First-principles data

When Sc3TlN (Pm-3m) is calculated with G0W0@r2SCAN, the hot-electron lifetime at 2 eV (G0W0) is 2.86 fs, the electron IMFP at 2 eV (G0W0) is 0.8 nm, the electron IMFP at 5 eV (G0W0) is 0.4 nm, the G0W0 hole lifetime at 2 eV is 6.8 fs and the inelastic scattering length of holes at 2 eV in the G0W0 approximation is 2.3 nm.
We ran r2SCAN+rVV10 on NiVTe2 (Pmna) and found that its bulk modulus B0 is 37 GPa.
When LiSc3Ru2 (P-3m1) (spin-orbit: if heavy) is calculated with linear response in r2SCAN, the electron-phonon mass enhancement parameter λ is 0.26.
When the (111) surface of Ca2PbO4 (Pbam) is calculated with r2SCAN+rVV10, the surface energy σ is 1.18 J m-2.
When CdS2O3·2H2O (P21/c) is calculated with r2SCAN+D4, the lowest optical phonon frequency at Γ is 28 cm-1, the maximum zone-center phonon frequency with LO-TO splitting is 3660 cm-1 and the out-of-plane static relative permittivity εr is 6.70.
When Dy2Hg3Sn3 (Pmmm) is calculated with r2SCAN, the average volume per atom is 24.2 Å³ per atom.
When Mn7Fe (Im-3m) is calculated with r2SCAN, the net magnetic moment μ is 0.61 μ_B/atom.
We ran r2SCAN on MoZn3 (I4/mmm) and found that its formation energy from the elements is 0.19 eV/atom.
When rock-salt ZrC (Fm-3m) is calculated with r2SCAN, the formation energy from the elements is -1.00 eV/atom. Experimentally, it has a formation enthalpy of -44 kcal/mol (NaCl type, 298 K).
We ran HSE06 on Ba2NdSbO6 (R-3) (remark: 4f levels left out) and found that its computed energy band gap is 5.81 eV.
We ran r2SCAN on Na2Sr3Pt (Cmmm) and found that its net magnetic moment μ is 0.00 μ_B/atom.
When W7Cr (R-3m) is calculated with the Boltzmann equation for a metal (on r2SCAN's electron-phonon coupling, with PBEsol's spin-orbit correction), the conduction-electron mean free path at room temperature calculated with r2SCAN plus any correction for spin-orbit interaction is 15.2 nm, the resistivity due to phonon scattering at room temperature, calculated with the r2SCAN functional and any correction for spin-orbit interaction is 8.47 uOhm cm, the ρ(300 K) for 8 nm × 8 nm wire (r2SCAN, SOC-corrected where applicable) is 16.1 uOhm cm, the Drude momentum relaxation time of electrons at room temperature in r2SCAN, with any spin-orbit coupling correction included is 17.0 fs, the resistivity anisotropy ρ_max/ρ_min is 1.03 and the phonon-limited resistivity along the most conductive direction at room temperature is 8.40 uOhm cm.